* thermal ALD of Mo on Mo(110) from MoO2Cl2, then HCHO, doses: 10 Pa for 2 s then 100 Pa for 10 s, with 5 s purges: a mean-field microkinetic model on rev-vdW-DF2 (worse than guessing on published processes) (remark: this model missed its lab check; saturation is unsure, as dense layers rebuild the surface; no growth of Mo, with solid C favoured; that may be false, as this functional puts deposition too far uphill) net per-cycle Mo growth at 100 °C 0.00 atoms/nm²